Computed values

| Compound | Symmetry | System | Functional | Strain perpendicular to the (001) plane [%] |
|---|---|---|---|---|
| SrBaTi2O6 | P4/mmm | -1% biaxial strain in the (001) plane | DFT-PBEsol | 0.665 |
| Ba₂PbSnO₆ | P4/mmm | -3% equibiaxial strain in (001) | DFT-PBE | 1.763 |
| Ti2GaAl | P4/mmm | +0.75% biaxial strain in the (001) plane | DFT-PBE | -0.727 |
| ordered TiPtSi₀.₅Ge₀.₅ | P4̄m2 | +0.8% equibiaxial strain in (001) | DFT-PBE | -0.956 |
| ordered Ta₀.₅Nb₀.₅Al₃ | P4/mmm | +1% equibiaxial strain in (001) | DFT-PBEsol | -0.375 |
| Ba₂TaIrO₆ | P4/mmm | +4.5% equibiaxial strain in (001) | DFT-r2SCAN | -1.710 |
| ordered Si₁.₅Ge₀.₅C | I4̄m2 | -4.5% equibiaxial strain in (001) | DFT-PBEsol | 4.665 |
| ordered Hf₀.₅Zr₀.₅O₂ | P4̄m2 | +1.6% equibiaxial strain in (001) | DFT (LDA) | -0.647 |
| CoNiCu₂ | P4mm | -2.4% equibiaxial strain in (001) | DFT (LDA) | 3.112 |
| NaSb | P4/mmm | +1% biaxial strain in the (001) plane | DFT-PBEsol | -0.374 |
| CuSn₃O₄ | P4mm | +3% equibiaxial strain in (001) | r2SCAN+rVV10 | -3.083 |
| CaMnF₄ | I4/mcm | +2.4% equibiaxial strain in (001) | DFT-PBE | -1.145 |
| Ba₂ZrPbO₆ | I4/m | +1.6% equibiaxial strain in (001) | DFT-PBEsol | -1.052 |
| strontium aluminum tantalate | P4/mmm | +0.5% equibiaxial strain in (001) | DFT-r2SCAN | -0.353 |
| Ba₃ZrSn₂O₉ | P4/mmm | +2.4% equibiaxial strain in (001) | DFT-PBE | -1.284 |
| La₂FeCoSi₂ | P4̄m2 | -1.5% equibiaxial strain in (001) | DFT-PBEsol | 1.667 |